{"compound": "Sc2In3", "space_group": "P4/m", "system": "(100) surface, 10.6 Å film", "method": "r2SCAN", "mean distance to the nearest neighbour [Å]": 3.057, "distance between the film's outermost nuclei [Å]": 9.762, "shortest distance between two atoms [Å]": 2.973}
{"compound": "Ta3MoGa2C2", "space_group": "P3m1, no. 156", "method": "PET-MAD-S 1.6 (machine-learned potential)", "lowest optical phonon at the zone centre (negative if imaginary) [cm⁻¹]": 57.66}